- LiAlGeSi₆As₂ (P3m1, no. 156): HSE06 calculated electronic band gap 0.4 eV
- In₅Ta₅O₄(CN₂)F₂₀ (P4/nmm, no. 129): HSE06 calculated electronic band gap 4.0 eV